DFT results

[r²SCAN+rVV10] amorphous hafnium aluminum titanium oxide (Hf0.59Al0.34Ti0.07O1.83) (remark: a learned potential made the glass; this method failed its lab check; its conductivities tend to be low): vibrational thermal conductivity at 100 K in the Allen–Feldman model = 0.385 W/(m K), vibrational thermal conductivity at 150 K in the Allen–Feldman model = 0.558 W/(m K), vibrational thermal conductivity at 200 K in the Allen–Feldman model = 0.696 W/(m K), vibrational thermal conductivity at 250 K in the Allen–Feldman model = 0.801 W/(m K), vibrational thermal conductivity at 400 K in the Allen–Feldman model = 0.976 W/(m K), vibrational thermal conductivity at 500 K in the Allen–Feldman model = 1.03 W/(m K)
[r²SCAN+rVV10] amorphous Zr74La20Y6 oxide (remark: a learned potential made the glass): density = 5.624 g/cm3, E-modulus = 122.647 GPa, average cation coordination = 6.589, average bond length d_avg = 2.220 Å, formation energy per atom (E_form) = -3.710 eV per atom